At the DFT-r2SCAN level, a Ga substitutional on Zn in Pt₉CuZn₂ (P4/mmm, No. 123) (1 in 8) shows a substitution energy of -0.20 eV.